DFT results

Calculations on Fe2(S2)(SO4)2·22H2O in P-1 with r2SCAN+rVV10 yield a density of 1.83 g/cm³, an energy above competing phases of 28 meV/atom and a cohesive energy of 3.72 eV/atom. Calculations on FeGaRh₂O₆ in R3, no. 146 with r2SCAN+U yield a density of 6.90 g/cm³ and an energy above competing phases of 49 meV/atom. Calculations on the (10-12) surface of BaZnGe in P63/mmc with r2SCAN meta-GGA yield a surface energy of 0.70 J/m². With r2SCAN meta-GGA, we obtain for SrCoPd in P4mm, no. 99 an energy of formation of -0.32 eV per atom. With r2SCAN+U, we obtain for CsCoO₂ in I4̄2d, no. 122 an energy of formation of -1.38 eV per atom. Calculations on Ca₈FeBi₃ON₂ in P4/mmm, no. 123 with r2SCAN+rVV10 yield a shear modulus of 43.9 GPa and a Young's modulus of 105 GPa. Calculations on Mg₃VO₄ in P2/c, no. 13 with HSE06 hybrid DFT yield a calculated least direct gap of 3.38 eV, a density of 4.13 g/cm³ and an energy above competing phases of 0 meV/atom. With r2SCAN with spin-orbit coupling, self-consistent, we obtain for Mn2BiSb in P4mm a self-consistent anisotropy constant K in r2SCAN of -7.01 MJ/m³ and a self-consistent anisotropy energy per magnetic atom in r2SCAN of -2.519 meV. Calculations on V3Mn4Ga in R3 with PBEsol+DMFT at 600 K with a fixed double counting yield a magnetic ions' share of the states at the poorer edge of the gap by DMFT, taken as 0 if there is no gap or a wide band sets it of 0.00 %. With r2SCAN meta-GGA, we obtain for BaCoN in Pnma a volume of 20.3 Å³ per atom. With r2SCAN meta-GGA, we obtain for BeSi₃O in P1, no. 1 an energy of formation of -0.89 eV per atom. With r2SCAN+rVV10, we obtain for AgSi₃As₅ in C2/m, no. 12 an energy of formation of -0.06 eV per atom. Calculations on ZnNi2O4 in I41/amd with r2SCAN+U yield a shear modulus of 69 GPa and a Young's modulus of 185 GPa. Calculations on CaMgCoSnS₄ in Pm, no. 6 with r2SCAN meta-GGA yield a net moment of 0.00 μB per atom. Calculations on Bi2O3 in I213 with r2SCANh yield a calculated least direct gap of 3.14 eV, a density of 6.56 g/cm³ and an energy above competing phases of 249 meV/atom. As measured, Bi2O3 (α (bismite), P21/c) has a density of 9.371 g/cm³ (298 K, X-ray density). As measured, Bi2O3 (β, tetragonal, P-421c) has a band gap of 2.58 eV. With HSE06 hybrid DFT, we obtain for Ni₂NbO₅ in Pbcn, no. 60 a calculated least direct gap of 2.68 eV and a density of 5.72 g/cm³. With r2SCAN+rVV10, we obtain for the (011) surface of orthorhombic PbCrO₄ (spin-restricted) a surface energy of 0.42 J/m². Calculations on Mo₃O₄F₄ in P3m1, no. 156 with r2SCAN+rVV10 yield a shear modulus of 28 GPa and a Young's modulus of 71 GPa. Calculations on the (331) surface of half-Heusler LiInSn in F-43m with r2SCAN+rVV10 yield a surface energy of 0.68 J/m². With r2SCAN meta-GGA, we obtain for Mn₂Sn in P6₃/mmc, no. 194 a density of 7.13 g/cm³, an energy above competing phases of 45 meV/atom, a cohesive energy of 3.25 eV/atom and a states at Fermi level of 0.51 per eV per atom. With r2SCAN+rVV10, we obtain for CuTa₂Se₅ in Cmcm, no. 63 (spin-restricted) a volume of 22.6 Å³ per atom. Calculations on SrRu₂SiBi₂ in R3̄m, no. 166 with r2SCAN meta-GGA yield a net moment of 0.00 μB per atom. With r2SCAN meta-GGA, we obtain for BaZn₂S₃ in Pmn2₁, no. 31 a net moment of 0.00 μB per atom. Calculations on LaLuTe₃ in P4/mmm, no. 123 with r2SCAN+rVV10 yield a net moment of 0.00 μB per atom. With r2SCAN+rVV10, we obtain for YAu₃S₃ in R3̄c, no. 167 an energy of formation of -0.82 eV per atom. With r2SCAN meta-GGA, we obtain for Ba4Be4Si19 in I-43m an energy of formation of -0.19 eV per atom. Calculations on Cu2MoO6 in C2/c with r2SCAN meta-GGA yield a density of 4.31 g/cm³, an energy above competing phases of 133 meV/atom, a cohesive energy of 4.53 eV/atom and a states at Fermi level of 0.05 per eV per atom. With PBEsol+DMFT at 600 K with a fixed double counting, paramagnetic, we obtain for Ni₉S₈ in Fm3̄m, no. 225 (double counting: fixed, kelvin: 600) a paramagnet's gap by DMFT of 0.0 eV, a mass enhancement by DMFT of 1.40, an electronic heat capacity coefficient γ by DMFT, per formula unit of 65.6 mJ/(mol K²), a paramagnet's largest lasting local moment along one axis by DMFT of 0.30 μB and a largest instantaneous local moment along one axis by DMFT of 1.11 μB. Calculations on PaNiAg₄ in P2₁/m, no. 11 with r2SCAN meta-GGA yield a net moment of 0.00 μB per atom. With r2SCAN meta-GGA, we obtain for CoPd₅Ge₂Si in Amm2, no. 38 a net moment of 0.00 μB per atom. With r2SCAN+U, we obtain for FeO₂ in I4̄2d, no. 122 an energy of formation of -0.97 eV per atom. With r2SCAN meta-GGA, we obtain for SrLa2CuO5 in C2/m an energy of formation of -2.89 eV per atom.